Simulation summary

RPBE ΔSCF on r2SCAN+rVV10 geometries gives a surface Ru atom (bonded to H and 9 Ru; level with the adsorbate-free surface's top heavy atom; one of 3 alike) beside the adsorbed product of the step H2O → OH* + H* (H2O dissociates at a bond to H) on bare Ru(0001) (coverage 0.99 per nm²) (remark: the product may have lower forms) a BE(Ru 3d5/2) relative to the Fermi edge with single-line experimental calibration of 279.71 eV and a XPS chemical shift of Ru 3d5/2 from the substrate component of -0.29 eV.